Simulation summary

formula & space group & functional & result \\
\hline
AsBr₂Cd₂ & P2₁/c, #14 & r2SCAN+rVV10 & ρ_calc 5.58 g/cm³; formation energy with respect to competing phases 11 meV/atom; cohesive energy (E_coh) 2.42 eV/atom \\
AgCl₆CrCs₂ & R-3m, #166 & r²SCAN & shear modulus of elasticity 10 GPa; Young's modulus E 26 GPa \\